compound, symmetry, theory, remark, formation energy from the elements [eV/atom]
monoclinic Cu4PbGeS4Se2, "Cm, #8", r²SCAN, -, -0.3
monoclinic Ge2S3Se, "Cm, #8", LDA, -, -0.3
cubic TiPdNiGa, "F-43m, #216", HSE, doubtful: it includes the strain energy of another functional's geometry, -0.6
tetragonal Pt3AuZn2, "P4/mmm, #123", HSE, doubtful: it includes the strain energy of another functional's geometry, -0.5
hexagonal ZnWN2, "P6_3mc, #186", r²SCAN, -, -0.5
Nb2TiSnS4Se4, C2/m, rMS-RPBEl, doubtful: it includes the strain energy of another functional's geometry, -0.7
rhombohedral MgRh4Zn3, "R-3m, #166", N12, doubtful: it includes the strain energy of another functional's geometry, -0.4
orthorhombic Rb3TaS2Se2, "Fmm2, #42", AM05, -, -1.1